First-principles data

NaAsSe₂ (space group R-3m) by r²SCAN -> electron effective mass 0.17 m₀
Li₂GeN₂ (space group I4/mmm) by AM05 -> electron effective mass 0.46 m₀
ZnIn₄P₄S (space group R3m) by r²SCAN -> electron effective mass 0.10 m₀
HgGa4P4S (space group R3m) by r²SCAN -> electron effective mass 0.13 m₀
BaSr₃Te₂Br₄ (space group Pm) by HSE06+D3(BJ) (remark: doubtful) -> electron effective mass 0.56 m₀
MgCdZn₂Te₄ (space group R3m) by LDA -> electron effective mass 0.09 m₀
Cs₂AuBr (space group R3m) by GGA-PBEsol -> electron effective mass 0.40 m₀
Al₆P₅As (space group C222) by BEEF-vdW -> electron effective mass 0.34 m₀